MGGAC gives FeMnTa2 (P4/mmm, No. 123) a calculated Eg of 0.00 eV. HSE06 gives the (110) surface plane of NbPbF6 (Fm-3m, No. 225) (9.4 Å thick) (remark: doubtful: a missing or small moment may come from starting with too little spin, or none) a calculated Eg of 0.00 eV. HSE06 predicts that a (100) film of Sc5SbSe5 (about 12 Å thick (on the ordered crystal's own axes), with Bi for the outermost Sc) has a calculated Eg of 0.59 eV. PBEsol predicts that a film, in (11-20) orientation, of PdPtMg4Ge2 (thickness ≈ 9 Å, Hg substituted for the outermost Mg) has a calculated Eg of 0.00 eV. r²SCAN+SOC gives SnIr2LaSb (P4/nmm, No. 129) a calculated Eg of 0.00 eV. HSE06+D3(BJ) predicts that the (110) surface plane of KRbBrI (P4/mmm, No. 123) (10.4 Å thick) has a calculated Eg of 5.07 eV. HSEsol predicts that CdNa2SiSe4 (I-42m, No. 121) has a calculated Eg of 2.81 eV. HISS gives the (101) surface plane of GaZn4Pt5 (P4/mmm, No. 123) (11.2 Å thick) a calculated Eg of 0.00 eV. PBEsol predicts that CuCoRu2 (P-6m2, No. 187) has a calculated Eg of 0.00 eV. TM gives the (010) surface plane of FeTlBr3 (Pnma, No. 62) (7.6 Å thick) a calculated Eg of 0.28 eV. HSE06 predicts that the (010) surface plane of NbZr2Hf2N5 (Imm2, No. 44) (9.0 Å thick) has a calculated Eg of 0.00 eV. SOGGA gives a film, in (010) orientation, of Ni2VGe (approximately 8 Å thick, indexed in the ordered unit cell, with Co on the outermost Ni sites) a calculated Eg of 0.00 eV.